rhombohedral Pb2ZrTiO6 (PZT 50/50) (R3m), Y-for-Ti substitution (Y_{Ti}); DD-RSH-CAM (remark: this charge state isn't settled); d_NN(Y–O) at q = +1 2.11 Å; Y off-site displacement, q = +1 0.14 Å